* germanium in Fd-3m, Au_Ge at the perfect screw dislocation, Burgers vector 1/2⟨110⟩, line along ⟨110⟩, core structure: glide set, reconstructed with a double period, one defect per 16.1 Å of line: DFT-r2SCAN distance from Au to its nearest atom (at the core, charge -1) 2.46 Å, Löwdin charge of Au (at the core, charge -1) 0.67 e, distance of its best site from the core's centre (charge -1) 3.0 Å, excess Voronoi volume of its best site in the clean core (charge -1) 5.4 %